Rb2ZrO3 [Cmcm], gap: HSE06 by the Bethe-Salpeter equation (on r2SCAN's bands) -> BSE binding energy of the lowest singlet exciton 1.023 eV, energy of the first bright exciton relative to the lowest singlet exciton 0.000 meV, total oscillator strength per unit volume of the lowest-energy bright exciton 0.40 per nm³, oscillator strength of the first bright exciton along its strongest polarization direction 1.2 per nm³, singlet–triplet energy gap ΔEST 119.8 meV
Cd1 Ge1 K2 O4 [#82], gap: HSE06 by the Bethe-Salpeter equation (on r2SCAN's bands) -> BSE binding energy of the lowest singlet exciton 0.620 eV, energy of the first bright exciton relative to the lowest singlet exciton 0.000 meV, total oscillator strength per unit volume of the lowest-energy bright exciton 1.08 per nm³, oscillator strength of the first bright exciton along its strongest polarization direction 3.3 per nm³, singlet–triplet energy gap ΔEST 159.2 meV
CsCdCl3 [P63/mmc] by the Bethe-Salpeter equation (on r2SCAN's bands) -> BSE binding energy of the lowest singlet exciton 0.858 eV, energy of the first bright exciton relative to the lowest singlet exciton 459 meV, offset above S1 of the lowest singlet exciton that is not optically dark 459 meV, total oscillator strength per unit volume of the lowest-energy bright exciton 2.72 per nm³, oscillator strength of the first bright exciton along its strongest polarization direction 4.1 per nm³, singlet–triplet energy gap ΔEST 376.0 meV
Ba2 I1 P7 [#11], gap: HSE06 by the Bethe-Salpeter equation (on r2SCAN's bands) -> BSE binding energy of the lowest singlet exciton 0.280 eV
Cl6 Sn1 Th1 [#174], gap: HSE06 by the Bethe-Salpeter equation (on r2SCAN's bands) -> BSE binding energy of the lowest singlet exciton 0.529 eV, energy of the first bright exciton relative to the lowest singlet exciton 100 meV, offset above S1 of the lowest singlet exciton that is not optically dark 100 meV, singlet–triplet energy gap ΔEST 24.2 meV
Al1 C1 O1 Sc1 [#186], gap: HSE06 by the Bethe-Salpeter equation (on r2SCAN's bands) -> BSE binding energy of the lowest singlet exciton 0.220 eV, energy of the first bright exciton relative to the lowest singlet exciton 28 meV, total oscillator strength per unit volume of the lowest-energy bright exciton 0.45 per nm³, oscillator strength of the first bright exciton along its strongest polarization direction 1.3 per nm³, singlet–triplet energy gap ΔEST 60.9 meV
hexagonal Y2O2S, gap: G0W0 by the Bethe-Salpeter equation (on r2SCAN's bands) -> BSE binding energy of the lowest singlet exciton 0.322 eV, energy of the first bright exciton relative to the lowest singlet exciton 0.000 meV, singlet–triplet energy gap ΔEST 43.9 meV
Na1 O2 Sc1 [#194] by the Bethe-Salpeter equation (on r2SCAN's bands) -> BSE binding energy of the lowest singlet exciton 1.160 eV, energy of the first bright exciton relative to the lowest singlet exciton 61 meV, offset above S1 of the lowest singlet exciton that is not optically dark 61 meV, total oscillator strength per unit volume of the lowest-energy bright exciton 1.42 per nm³, oscillator strength of the first bright exciton along its strongest polarization direction 2.1 per nm³, singlet–triplet energy gap ΔEST 172.3 meV